{"compound": "Ca₄Cd₄SiGe₃", "space_group": "I4mm, tetragonal", "method": "DFT-PBEsol", "modulus of rigidity (Hill average) [GPa]": 33.69, "Hill Young's modulus EH [GPa]": 83.81, "highest Gamma-point phonon wavenumber of the calculated cell [cm^-1]": 232.1, "CaCdGe–CaCdSi mixing energy (P4/nmm endmembers as reference) [meV/atom]": 0.149, "VRH Poisson's ratio": 0.244, "aggregate compressional wave velocity VP [km s⁻¹]": 4.383}
{"compound": "Li₂ThGeS₄", "space_group": "P2/m, monoclinic", "method": "PET-MAD-S 1.6 (machine-learned potential)", "modulus of rigidity (Hill average) [GPa]": 29.48, "Hill Young's modulus EH [GPa]": 72.47, "highest Gamma-point phonon wavenumber of the calculated cell [cm^-1]": 319.4, "VRH Poisson's ratio": 0.229, "aggregate compressional wave velocity VP [km s⁻¹]": 4.324, "transverse sound velocity vt of the polycrystalline aggregate [km s⁻¹]": 2.564}